{"formula": "α-Al2O3", "sg": "R-3c", "case": "interstitial W, charge +1, spin 1/2, about Ci symmetry, nucleus: Al with 6 O at 1.83 to 1.98 Å, 3.69 Å from the atom with the most spin, mean of 2 alike", "xc": "r²SCAN on HSE06 geometries", "remark": "the sign means little, as η is near 1", "²⁷Al C_Q [MHz]": 2.92}
{"formula": "2H-AlN", "case": "P(Al) center, charge -3, spin 1/2, about C1 symmetry, nucleus: Al with 4 N at 1.86 to 1.92 Å and 1 P at 2.55 Å, 2.55 Å from the atom with the most spin", "xc": "DD-PBE0 on HSE06 geometries", "remark": "this charge is never the stable one", "²⁷Al C_Q [MHz]": -4.09, "Voronoi spin population of the atom [electrons]": 0.018}